crystal  space group  system  theory  average distance between La and its 8 nearest neighbours [Å]
LaLuTa2O8  P-1  2 + 2 superlattice  DFT (PBE)  2.488